Relaxed structures from a DFT study of Ir vacancy in Al3Ir (P63/mmc)

They can include metastable forms and reference structures, such as a clean host or a free molecule. Learned potentials proposed many of the starting structures, and made any amorphous part.

A periodic cell (Al108Ir35), relaxed in r2SCAN:
143
Lattice="6.4076 -11.0984 0 -12.8153 0 0 0 0 -15.4911" pbc="T T T"
Al -4.269 -9.861 -14.901
Al -0.055 -9.868 -14.91
Al 4.328 -9.864 -14.908
Al -6.382 -6.153 -14.882
Al 2.141 -6.185 -14.896
Al -2.16 -6.149 -14.884
Al -4.268 -2.507 -14.881
Al -8.509 -2.44 -14.898
Al -0.032 -2.442 -14.898
Al -6.403 -11.097 -13.56
Al -2.137 -11.097 -13.557
Al 2.138 -11.097 -13.64
Ir -6.398 -8.632 -13.564
Ir -2.142 -8.632 -13.566
Ir 2.138 -8.628 -13.561
Al -8.538 -7.401 -13.578
Al -4.27 -7.399 -13.574
Al -0.002 -7.401 -13.584
Ir -4.27 -4.938 -13.585
Al -10.677 -3.699 -13.589
Al -6.403 -3.697 -13.573
Al -2.137 -3.697 -13.569
Ir -10.677 -1.229 -13.556
Ir -6.41 -1.231 -13.572
Ir -2.13 -1.231 -13.572
Ir -8.537 -4.933 -13.546
Ir -0.002 -4.933 -13.546
Al -4.271 -9.871 -12.256
Al 0.016 -9.867 -12.271
Al 4.261 -9.869 -12.27
Al -6.422 -6.175 -12.256
Al -2.116 -6.177 -12.258
Al 2.136 -6.165 -12.252
Al -8.553 -2.473 -12.261
Al 0.014 -2.472 -12.262
Al -4.271 -2.441 -12.252
Al -4.268 -4.946 -11.063
Al -6.4 -8.639 -11.01
Al -2.14 -8.64 -11.011
Al 2.139 -8.644 -11.012
Al -8.55 -4.928 -11.001
Al 0.009 -4.927 -11.001
Al -10.677 -1.24 -10.993
Al -6.415 -1.228 -11.024
Al -2.125 -1.23 -11.024
Ir -4.27 -9.868 -9.695
Ir 0.006 -9.868 -9.711
Ir 4.269 -9.868 -9.71
Al 0.005 -7.401 -9.707
Al 4.272 -7.401 -9.704
Ir -6.403 -6.17 -9.7
Ir -2.136 -6.17 -9.702
Ir 2.138 -6.166 -9.68
Al -10.677 -3.696 -9.677
Al -6.412 -3.702 -9.691
Al -2.127 -3.702 -9.688
Ir -8.54 -2.477 -9.706
Ir -4.27 -2.48 -9.678
Ir 0.001 -2.477 -9.706
Al -8.542 -0.009 -9.694
Al -4.27 -0.01 -9.684
Al 0.003 -0.01 -9.695
Al -4.27 -7.413 -9.644
Al -4.271 -4.896 -8.481
Al -6.468 -8.663 -8.374
Al -2.071 -8.662 -8.375
Al 2.138 -8.631 -8.377
Al -8.545 -4.945 -8.365
Al 0.009 -4.947 -8.366
Al -6.396 -1.252 -8.405
Al -2.143 -1.251 -8.405
Al -10.677 -1.218 -8.328
Al 0.103 -9.924 -7.11
Al 4.172 -9.922 -7.109
Al -4.269 -9.722 -7.126
Al -6.429 -6.198 -7.109
Al -2.111 -6.195 -7.113
Al 2.141 -6.187 -7.118
Al -8.485 -2.51 -7.115
Al -0.054 -2.511 -7.116
Al -4.27 -2.371 -6.962
Al -4.27 -4.98 -5.965
Al -6.368 -11.075 -5.914
Al -2.173 -11.073 -5.91
Ir -6.418 -8.639 -5.854
Ir -2.122 -8.635 -5.854
Ir -6.5 -1.194 -5.92
Ir -2.041 -1.195 -5.92
Ir 2.138 -8.649 -5.829
Al 0.006 -7.431 -5.788
Al 4.272 -7.431 -5.78
Ir -8.532 -4.955 -5.818
Ir -0.007 -4.955 -5.818
Al 2.139 -3.705 -5.816
Ir -10.678 -1.246 -5.791
Al -2.164 -3.625 -5.452
Al -4.271 -7.476 -5.355
Al -6.373 -3.623 -5.446
Al -4.27 -0.131 -5.393
Al -4.274 -9.965 -4.476
Al -0.02 -9.944 -4.47
Al 4.296 -9.95 -4.468
Al 2.135 -6.18 -4.495
Al -8.544 -2.381 -4.47
Al 0.005 -2.378 -4.47
Al -6.395 -6.14 -4.396
Al -2.135 -6.149 -4.403
Al -4.251 -4.391 -3.504
Al -2.487 -1.457 -3.477
Al -6.059 -1.446 -3.474
Al -6.437 -8.645 -3.286
Al -2.109 -8.65 -3.287
Al 2.139 -8.647 -3.292
Al -8.567 -4.915 -3.261
Al 0.024 -4.909 -3.261
Al -10.676 -1.26 -3.222
Al -4.272 -7.25 -2.467
Al 2.139 -11.088 -2.198
Al -6.423 -3.712 -2.074
Ir -4.269 -9.874 -1.957
Al -2.111 -3.706 -2.048
Al -8.499 -0.018 -2.003
Al -0.04 -0.016 -2.007
Ir -0.011 -9.823 -1.93
Ir 4.286 -9.822 -1.928
Al 0.026 -7.399 -1.938
Al 4.244 -7.4 -1.93
Ir -6.485 -6.183 -1.89
Ir -2.062 -6.176 -1.894
Ir 2.135 -6.153 -1.944
Al 2.139 -3.711 -1.897
Ir -8.581 -2.48 -1.926
Ir 0.045 -2.478 -1.926
Ir -4.269 -2.478 -1.843
Al -4.275 -4.992 -0.781
Al -6.323 -8.582 -0.677
Al -2.217 -8.579 -0.678
Al -6.355 -1.218 -0.734
Al -2.184 -1.21 -0.734
Al 2.135 -8.71 -0.644
Al -8.514 -4.928 -0.622
Al -0.019 -4.933 -0.622
Al -10.679 -1.216 -0.625

A periodic cell (Al108Ir35), relaxed in r2SCAN:
143
Lattice="6.4076 -11.0984 0 -12.8153 0 0 0 0 -15.4911" pbc="T T T"
Al -4.275 -9.87 -14.881
Al 0.015 -9.863 -14.864
Al 4.261 -9.871 -14.867
Al -6.421 -6.172 -14.883
Al -2.116 -6.178 -14.876
Al 2.131 -6.164 -14.884
Al -8.553 -2.474 -14.875
Al 0.014 -2.469 -14.874
Al -4.275 -2.44 -14.884
Al -6.405 -11.096 -13.573
Al -2.139 -11.096 -13.583
Ir -6.399 -8.631 -13.574
Ir -2.144 -8.63 -13.568
Ir 2.136 -8.627 -13.575
Al -8.54 -7.4 -13.566
Al -4.271 -7.398 -13.562
Ir -8.54 -4.932 -13.591
Ir -4.272 -4.937 -13.552
Ir -0.004 -4.932 -13.589
Al -6.405 -3.696 -13.559
Al -2.138 -3.695 -13.572
Ir -10.679 -1.228 -13.58
Ir -6.413 -1.23 -13.564
Ir -2.132 -1.229 -13.565
Al 2.135 -11.096 -13.497
Al -0.003 -7.4 -13.545
Al 2.136 -3.698 -13.547
Al -6.388 -6.158 -12.259
Al -4.265 -2.506 -12.256
Al -4.269 -9.861 -12.236
Al -0.06 -9.873 -12.224
Al 4.322 -9.857 -12.23
Al 2.147 -6.184 -12.24
Al -2.165 -6.142 -12.248
Al -8.513 -2.436 -12.239
Al -0.036 -2.442 -12.239
Al 2.125 -8.71 -11.001
Al -6.325 -8.584 -10.97
Al -2.22 -8.575 -10.966
Al -8.506 -4.92 -11.022
Al -0.012 -4.938 -11.024
Al -10.683 -1.215 -11.021
Al -4.29 -4.991 -10.864
Al -6.356 -1.228 -10.911
Al -2.185 -1.198 -10.911
Ir -6.495 -6.19 -9.762
Ir -4.269 -2.477 -9.803
Ir -4.269 -9.874 -9.688
Ir -0.015 -9.822 -9.713
Ir 4.282 -9.82 -9.72
Al 0.015 -7.396 -9.698
Al 4.233 -7.399 -9.726
Ir -2.073 -6.166 -9.744
Ir 2.125 -6.152 -9.701
Al 2.141 -3.71 -9.748
Ir -8.576 -2.482 -9.718
Ir 0.049 -2.473 -9.72
Al -2.103 -3.696 -9.635
Al -8.501 -0.02 -9.648
Al -0.042 -0.013 -9.632
Al -6.415 -3.721 -9.534
Al 2.138 -11.087 -9.446
Al -4.279 -7.249 -9.179
Al -2.119 -8.657 -8.358
Al -6.449 -8.636 -8.36
Al 2.138 -8.645 -8.354
Al -8.573 -4.921 -8.384
Al 0.017 -4.9 -8.385
Al -10.675 -1.259 -8.423
Al -2.498 -1.474 -8.162
Al -6.071 -1.432 -8.177
Al -4.199 -4.392 -8.144
Al -6.384 -6.127 -7.258
Al -4.287 -9.963 -7.169
Al 4.294 -9.957 -7.181
Al -0.022 -9.936 -7.173
Al -2.123 -6.161 -7.233
Al 2.127 -6.178 -7.15
Al -8.546 -2.383 -7.175
Al 0.004 -2.373 -7.175
Al -4.276 -7.475 -6.29
Al -4.273 -0.13 -6.252
Al -6.372 -3.618 -6.208
Al -2.163 -3.628 -6.185
Al 4.273 -7.43 -5.877
Ir -10.68 -1.244 -5.855
Ir -6.42 -8.642 -5.792
Ir -2.124 -8.63 -5.792
Ir 2.137 -8.648 -5.816
Al 0.007 -7.431 -5.845
Ir -8.533 -4.954 -5.828
Ir -0.007 -4.955 -5.827
Al 2.138 -3.703 -5.829
Al -6.371 -11.076 -5.726
Al -2.176 -11.07 -5.741
Al -4.273 -4.978 -5.681
Ir -6.502 -1.19 -5.726
Ir -2.043 -1.196 -5.724
Al -4.272 -2.37 -4.683
Al 0.101 -9.925 -4.533
Al 4.171 -9.919 -4.538
Al -4.269 -9.721 -4.52
Al -6.433 -6.199 -4.541
Al -2.114 -6.191 -4.528
Al 2.147 -6.186 -4.527
Al -8.485 -2.509 -4.532
Al -0.055 -2.511 -4.528
Al -6.468 -8.663 -3.272
Al -2.073 -8.66 -3.269
Al 2.135 -8.63 -3.268
Al -8.543 -4.942 -3.28
Al 0.012 -4.948 -3.279
Al -10.679 -1.216 -3.317
Al -4.275 -4.895 -3.165
Al -6.398 -1.253 -3.241
Al -2.144 -1.248 -3.24
Ir -4.271 -9.867 -1.95
Al -4.272 -7.412 -2.001
Ir 2.138 -6.165 -1.965
Al -10.678 -3.695 -1.968
Al -6.414 -3.701 -1.951
Al -2.128 -3.702 -1.961
Ir -4.271 -2.479 -1.967
Al -8.544 -0.008 -1.953
Al -4.271 -0.009 -1.961
Ir 0.005 -9.867 -1.934
Ir 4.268 -9.867 -1.936
Al 0.003 -7.4 -1.935
Al 4.271 -7.4 -1.944
Ir -6.405 -6.168 -1.947
Ir -2.138 -6.169 -1.942
Ir -8.541 -2.475 -1.94
Ir 0 -2.477 -1.939
Al 0.002 -0.009 -1.949
Al -10.677 -1.239 -0.652
Al -6.403 -8.637 -0.636
Al -2.142 -8.64 -0.633
Al 2.139 -8.643 -0.633
Al -8.553 -4.929 -0.645
Al -4.266 -4.944 -0.583
Al 0.006 -4.924 -0.643
Al -6.418 -1.225 -0.621
Al -2.127 -1.232 -0.622

A periodic cell (Al108Ir35), relaxed in r2SCAN:
143
Lattice="6.4076 -11.0984 0 -12.8153 0 0 0 0 -15.4911" pbc="T T T"
Al -4.27 -9.871 -14.892
Al -0.007 -9.869 -14.89
Al 4.283 -9.869 -14.89
Al -6.418 -6.164 -14.882
Al -2.121 -6.165 -14.882
Al 2.138 -6.166 -14.892
Al -8.543 -2.462 -14.889
Al -4.27 -2.472 -14.886
Al 0.004 -2.462 -14.889
Al -6.406 -11.097 -13.57
Al -2.133 -11.097 -13.57
Ir -6.402 -8.625 -13.57
Ir -2.137 -8.625 -13.57
Ir 2.138 -8.646 -13.57
Al -4.27 -7.395 -13.571
Al 0.008 -7.402 -13.57
Al 4.269 -7.402 -13.57
Ir -8.541 -4.932 -13.57
Ir -4.27 -4.928 -13.57
Ir 0.002 -4.932 -13.57
Al -10.677 -3.7 -13.571
Al -6.408 -3.703 -13.57
Al -2.131 -3.703 -13.57
Ir -10.677 -1.234 -13.57
Ir -6.405 -1.244 -13.57
Ir -2.135 -1.244 -13.57
Al -4.269 -0.007 -13.57
Al -0.007 -9.869 -12.25
Al 4.283 -9.869 -12.25
Al -6.418 -6.165 -12.258
Al -2.121 -6.164 -12.258
Al -8.543 -2.462 -12.251
Al -4.269 -2.471 -12.255
Al 0.004 -2.463 -12.252
Al -4.269 -9.87 -12.249
Al 2.138 -6.166 -12.249
Al -6.398 -8.618 -11.015
Al -2.141 -8.618 -11.015
Al 2.138 -8.647 -11.016
Al -8.55 -4.926 -11.01
Al -4.27 -4.942 -11.015
Al 0.011 -4.926 -11.01
Al -10.677 -1.243 -11
Al -6.397 -1.241 -11.012
Al -2.142 -1.24 -11.012
Al -6.404 -11.093 -9.726
Al -2.135 -11.093 -9.726
Ir 0.008 -9.868 -9.695
Ir 4.269 -9.868 -9.695
Ir -4.269 -9.848 -9.693
Al -4.269 -7.391 -9.652
Al 0.013 -7.399 -9.711
Al 4.263 -7.399 -9.711
Ir -6.415 -6.179 -9.727
Ir -2.124 -6.179 -9.726
Ir 2.138 -6.149 -9.692
Al -10.677 -3.675 -9.659
Al -6.409 -3.712 -9.656
Al -2.129 -3.712 -9.657
Ir -8.527 -2.462 -9.698
Ir -4.269 -2.495 -9.711
Ir -0.012 -2.462 -9.698
Al -4.27 -0.02 -9.677
Al -6.438 -8.649 -8.383
Al -2.102 -8.649 -8.383
Al 2.138 -8.637 -8.378
Al -8.534 -4.94 -8.373
Al -4.269 -4.92 -8.373
Al -0.005 -4.94 -8.373
Al -6.425 -1.217 -8.377
Al -2.114 -1.217 -8.377
Al -10.677 -1.125 -8.341
Al -6.404 -6.237 -7.153
Al -2.135 -6.237 -7.152
Al -4.27 -2.442 -7.159
Al -0.002 -9.858 -7.134
Al 4.279 -9.858 -7.134
Al -4.27 -9.611 -7.096
Al 2.138 -6.164 -7.145
Al -8.55 -2.46 -7.139
Al 0.011 -2.46 -7.139
Al -6.365 -11.079 -5.824
Al -2.174 -11.079 -5.824
Al 2.138 -11.088 -5.825
Ir -6.466 -8.627 -5.825
Ir -2.073 -8.627 -5.825
Ir 2.138 -8.634 -5.825
Al 0.027 -7.393 -5.824
Al 4.25 -7.393 -5.825
Al -4.269 -5.248 -5.824
Ir -8.55 -4.938 -5.825
Ir 0.011 -4.938 -5.825
Al -6.374 -3.716 -5.826
Al -2.165 -3.715 -5.824
Al 2.138 -3.703 -5.825
Ir -10.677 -1.263 -5.825
Ir -6.414 -1.215 -5.825
Ir -2.125 -1.215 -5.825
Al -4.269 -9.61 -4.554
Al -0.002 -9.859 -4.515
Al 4.278 -9.858 -4.515
Al -6.404 -6.237 -4.497
Al -2.135 -6.237 -4.497
Al 2.138 -6.163 -4.505
Al -8.55 -2.46 -4.51
Al 0.011 -2.46 -4.51
Al -4.269 -2.442 -4.491
Al -6.438 -8.649 -3.266
Al -2.101 -8.649 -3.266
Al 2.138 -8.636 -3.272
Al -8.534 -4.94 -3.276
Al -4.27 -4.92 -3.277
Al -0.005 -4.94 -3.276
Al -6.425 -1.217 -3.272
Al -2.114 -1.217 -3.272
Al -10.677 -1.124 -3.309
Ir 0.008 -9.868 -1.954
Ir 4.269 -9.868 -1.954
Ir -4.269 -9.848 -1.957
Al -4.27 -7.391 -1.998
Ir 2.138 -6.149 -1.957
Al -10.677 -3.675 -1.991
Al -6.41 -3.712 -1.992
Al -2.13 -3.712 -1.993
Ir -8.527 -2.461 -1.952
Ir -0.012 -2.462 -1.952
Al -4.269 -0.02 -1.972
Al -6.404 -11.093 -1.923
Al -2.135 -11.093 -1.923
Al 0.013 -7.399 -1.938
Al 4.263 -7.399 -1.938
Ir -6.416 -6.179 -1.923
Ir -2.124 -6.179 -1.923
Ir -4.27 -2.495 -1.939
Al -6.398 -8.618 -0.634
Al -2.141 -8.618 -0.634
Al 2.138 -8.647 -0.633
Al -8.551 -4.926 -0.639
Al -4.269 -4.942 -0.635
Al 0.011 -4.925 -0.639
Al -10.677 -1.244 -0.649
Al -6.397 -1.24 -0.637
Al -2.142 -1.241 -0.637

A periodic cell (Al108Ir35), relaxed in r2SCAN:
143
Lattice="6.4076 -11.0984 0 -12.8153 0 0 0 0 -15.4911" pbc="T T T"
Al -0.008 -9.866 -14.882
Al 4.269 -9.864 -14.877
Al -4.249 -9.835 -14.882
Al -6.382 -6.188 -14.9
Al 2.133 -6.158 -14.882
Al -8.563 -2.455 -14.9
Al -4.24 -2.477 -14.9
Al -0.014 -2.5 -14.882
Al -2.144 -6.161 -14.729
Al 2.141 -11.09 -13.575
Al 6.401 -11.094 -13.606
Ir -2.142 -8.668 -13.587
Ir -6.388 -8.617 -13.573
Ir 2.115 -8.619 -13.562
Al 4.267 -7.407 -13.576
Ir -8.549 -4.933 -13.567
Ir -4.324 -4.902 -13.617
Ir 0.029 -4.909 -13.587
Al -10.674 -3.693 -13.56
Al -6.428 -3.687 -13.614
Ir -2.139 -1.258 -13.573
Ir -10.681 -1.232 -13.558
Ir -6.41 -1.227 -13.567
Al -8.547 -0.007 -13.561
Al -4.237 -7.369 -13.468
Al -0.039 -7.376 -13.507
Al -2.144 -3.744 -13.469
Al -4.297 -9.883 -12.255
Al -0.007 -9.851 -12.255
Al 2.121 -6.167 -12.255
Al -6.444 -6.143 -12.284
Al -8.529 -2.474 -12.255
Al -4.309 -2.446 -12.284
Al 0.003 -2.435 -12.255
Al 4.289 -9.875 -12.215
Al -2.124 -6.172 -11.745
Al -4.353 -4.886 -11.065
Al -2.173 -8.714 -11.016
Al -6.34 -8.556 -11.001
Al 2.084 -8.602 -10.989
Al -8.576 -4.954 -11.018
Al 0.053 -4.859 -11.016
Al -2.168 -1.328 -11.001
Al -10.661 -1.244 -11.018
Al -6.405 -1.194 -11.018
Al 2.141 -11.088 -9.657
Al 6.406 -11.097 -9.745
Ir 4.278 -9.868 -9.702
Ir -4.261 -9.809 -9.689
Ir -0.022 -9.819 -9.689
Al 4.265 -7.408 -9.658
Al -0.337 -7.204 -9.712
Ir 2.086 -6.17 -9.689
Ir -6.396 -6.147 -9.743
Al -6.457 -3.671 -9.735
Ir -4.282 -2.485 -9.743
Ir -0.043 -2.503 -9.689
Ir -8.575 -2.448 -9.696
Al -2.145 -11.073 -9.648
Al -3.912 -7.131 -9.566
Al -2.188 -4.144 -9.567
Al 2.11 -3.704 -9.647
Al -6.33 -8.639 -8.419
Al 2.032 -8.572 -8.396
Al -8.565 -4.914 -8.399
Al -2.091 -1.297 -8.419
Al -10.684 -1.23 -8.406
Al -6.435 -1.223 -8.399
Al -4.498 -4.802 -8.318
Al -2.125 -8.593 -8.248
Al -0.028 -4.961 -8.248
Ir -2.372 -6.029 -7.576
Al 4.247 -9.851 -7.192
Al -6.527 -6.23 -7.193
Al -4.276 -2.33 -7.193
Al -4.253 -9.949 -7.139
Al 0.002 -9.915 -7.126
Al 2.18 -6.141 -7.126
Al -8.56 -2.457 -7.142
Al 0.083 -2.441 -7.139
Al -4.173 -7.453 -6.086
Al -0.074 -7.356 -6.07
Al -2.039 -3.757 -6.086
Al -6.359 -3.728 -6.021
Al 2.142 -11.077 -5.782
Al 6.4 -11.094 -5.82
Ir -6.385 -8.613 -5.844
Ir 2.105 -8.614 -5.836
Al 4.257 -7.415 -5.782
Al -4.194 -4.977 -5.775
Ir -8.511 -4.945 -5.841
Al -10.625 -3.692 -5.771
Ir -6.381 -1.254 -5.841
Ir -2.141 -1.262 -5.844
Ir -10.68 -1.232 -5.85
Al -8.523 -0.05 -5.771
Ir -2.098 -8.734 -5.722
Ir 0.108 -4.914 -5.722
Al -2.069 -6.204 -4.605
Al 4.282 -9.87 -4.527
Al -4.258 -9.825 -4.507
Al 0.01 -9.778 -4.501
Al -6.355 -6.166 -4.522
Al 2.066 -6.218 -4.501
Al -8.452 -2.518 -4.507
Al -4.245 -2.512 -4.522
Al -0.028 -2.498 -4.507
Al -6.405 -8.629 -3.278
Al 2.165 -8.649 -3.266
Al -8.563 -4.982 -3.284
Al -10.648 -1.251 -3.295
Al -6.374 -1.191 -3.284
Al -2.137 -1.236 -3.278
Al -2.131 -8.625 -3.225
Al -4.171 -4.991 -3.229
Al -0.003 -4.94 -3.225
Ir 4.286 -9.873 -1.966
Al 0.014 -7.407 -1.959
Ir -6.387 -6.176 -1.963
Al -6.383 -3.713 -2.029
Ir -8.518 -2.481 -1.961
Ir -4.252 -2.478 -1.963
Al -12.8 -0.008 -1.983
Ir -4.264 -9.866 -1.946
Ir 0.016 -9.87 -1.946
Al -8.528 -7.406 -1.94
Al -4.256 -7.411 -1.944
Ir -2.117 -6.176 -1.902
Ir 2.148 -6.176 -1.946
Al -10.67 -3.705 -1.93
Al -2.118 -3.706 -1.944
Ir 0.005 -2.472 -1.946
Al -8.534 -0.005 -1.931
Al -4.258 -0.009 -1.94
Al -6.402 -8.657 -0.636
Al -2.112 -8.593 -0.614
Al 2.136 -8.632 -0.624
Al -0.022 -4.972 -0.614
Al -8.52 -4.937 -0.639
Al -4.246 -4.947 -0.629
Al -6.392 -1.251 -0.639
Al -10.705 -1.218 -0.635
Al -2.111 -1.225 -0.637

A periodic cell (Al108Ir35), relaxed in r2SCAN:
143
Lattice="6.4076 -11.0984 0 -12.8153 0 0 0 0 -15.4911" pbc="T T T"
Al -4.26 -9.86 -14.916
Al 4.286 -9.874 -14.892
Al 0 -9.804 -14.893
Al -6.386 -6.171 -14.899
Al 2.082 -6.197 -14.893
Al -8.496 -2.494 -14.918
Al -4.256 -2.482 -14.899
Al 0.001 -2.479 -14.916
Al -2.082 -6.197 -14.721
Al 2.141 -11.096 -13.605
Al 6.402 -11.095 -13.596
Ir -2.123 -8.718 -13.642
Ir -6.384 -8.621 -13.598
Ir 2.115 -8.62 -13.583
Al 4.272 -7.405 -13.605
Ir -8.508 -4.934 -13.582
Ir -4.255 -4.943 -13.553
Ir 0.081 -4.901 -13.642
Al -10.636 -3.69 -13.634
Ir -6.389 -1.264 -13.582
Ir -2.133 -1.26 -13.598
Ir -10.681 -1.232 -13.577
Al -8.53 -0.043 -13.634
Al -4.208 -7.406 -13.497
Al -2.098 -3.751 -13.497
Al -6.376 -3.718 -13.548
Al -0.049 -7.371 -13.38
Al -0.025 -9.957 -12.259
Al -4.255 -9.896 -12.291
Al -6.377 -6.193 -12.294
Al 2.202 -6.099 -12.259
Al -8.551 -2.462 -12.272
Al -4.233 -2.48 -12.294
Al 0.035 -2.466 -12.291
Al 4.253 -9.855 -12.232
Al -2.305 -6.068 -11.697
Al -2.157 -8.642 -11.084
Al -0.002 -4.909 -11.084
Al -6.33 -8.603 -11.026
Al 2.011 -8.56 -11.033
Al -8.395 -4.881 -11.021
Al -6.378 -1.388 -11.021
Al -2.122 -1.315 -11.026
Al -10.692 -1.226 -11.037
Al -4.47 -4.819 -10.896
Al 2.127 -11.05 -9.759
Al 4.225 -7.416 -9.759
Ir -6.472 -6.212 -9.787
Al -10.651 -3.702 -9.799
Ir -4.264 -2.389 -9.787
Al -8.527 -0.024 -9.799
Al 6.402 -11.095 -9.7
Ir -4.251 -9.855 -9.722
Ir 4.274 -9.867 -9.716
Ir -0.028 -9.813 -9.707
Al -0.308 -7.221 -9.67
Ir 2.076 -6.168 -9.707
Ir -8.506 -2.488 -9.702
Ir 0.001 -2.489 -9.722
Al -4.044 -7.18 -9.626
Al -2.212 -4.007 -9.626
Al -6.322 -3.749 -9.286
Al -2.152 -8.787 -8.365
Al -6.39 -8.594 -8.442
Al 2.073 -8.596 -8.429
Al -8.629 -4.967 -8.412
Al 0.126 -4.84 -8.366
Al -10.639 -1.257 -8.427
Al -2.16 -1.267 -8.442
Al -6.421 -1.143 -8.412
Ir -4.195 -4.978 -8.048
Al -2.021 -6.232 -7.697
Al -6.429 -6.121 -7.258
Al -4.321 -2.472 -7.258
Al -4.337 -9.941 -7.17
Al 4.278 -9.869 -7.2
Al -8.538 -2.47 -7.171
Al 0.032 -2.372 -7.17
Al 0.016 -9.848 -7.145
Al 2.129 -6.189 -7.145
Al -4.203 -7.369 -6.216
Al -2.127 -3.774 -6.215
Al -2.146 -11.097 -5.869
Ir -6.377 -8.597 -5.869
Al -0.016 -7.39 -5.884
Al 4.276 -7.404 -5.871
Al -6.448 -3.677 -5.929
Al 2.129 -3.692 -5.869
Ir -2.151 -1.278 -5.869
Ir -10.695 -1.224 -5.872
Al -4.266 -0.002 -5.871
Al 6.384 -11.085 -5.764
Ir -2.119 -8.653 -5.799
Ir 2.133 -8.63 -5.849
Ir -8.56 -4.941 -5.846
Ir 0.026 -4.938 -5.799
Ir -6.409 -1.215 -5.846
Al -4.289 -4.923 -5.621
Al -2.128 -6.171 -4.604
Al -0.003 -9.872 -4.522
Al -4.243 -9.784 -4.548
Al 4.237 -9.845 -4.541
Al -6.409 -6.206 -4.533
Al 2.14 -6.161 -4.522
Al -8.565 -2.455 -4.531
Al -0.056 -2.532 -4.548
Al -4.238 -2.446 -4.533
Al -6.407 -8.662 -3.3
Al -2.113 -8.617 -3.275
Al 2.118 -8.622 -3.289
Al -0.002 -4.961 -3.275
Al -8.527 -4.922 -3.286
Al -6.409 -1.254 -3.286
Al -10.723 -1.208 -3.321
Al -2.11 -1.219 -3.3
Al -4.274 -4.932 -3.121
Ir -4.274 -9.861 -1.985
Ir 0.007 -9.867 -1.974
Ir 4.273 -9.866 -1.98
Al -8.536 -7.401 -1.995
Al -4.264 -7.409 -1.98
Ir -6.394 -6.171 -1.963
Ir 2.14 -6.172 -1.974
Al -2.124 -3.701 -1.98
Al 2.135 -3.698 -1.982
Ir -8.534 -2.472 -1.977
Ir -4.261 -2.476 -1.963
Ir -0.005 -2.467 -1.985
Al -12.811 -0.003 -1.953
Al -8.545 -0.001 -1.982
Al -4.266 -0.005 -1.995
Al 0.003 -7.401 -1.939
Ir -2.133 -6.168 -1.942
Al -6.404 -3.702 -1.907
Al -6.406 -8.63 -0.656
Al -2.14 -8.612 -0.657
Al -0.019 -4.94 -0.657
Al -10.663 -1.243 -0.656
Al -2.137 -1.236 -0.656
Al 2.158 -8.645 -0.649
Al -8.567 -4.972 -0.642
Al -4.197 -4.976 -0.557
Al -6.386 -1.194 -0.642
